First-principles data

## cyclo[CCHCHCHCH]* on Si-terminated IrSi(011) (lattice axes b < a < c)
rev-vdW-DF2 results
remark: this method missed its lab check
formation energy (against CH4(g) and H2(g)): 5.56 eV

## oxygen vacancy near the a-HfO2/a-In3GaZn2O8 interface, a-HfO2 side, 3.4 Å from interface 2, site with 4 Hf nearest neighbors, Fermi level at the valence band maximum of a-In3GaZn2O8, O2 molecule reference
HSE06 results
remark: one site in one model; a lower structure may be missing; not checked against measurements
formation energy (charge +2): -1.60 eV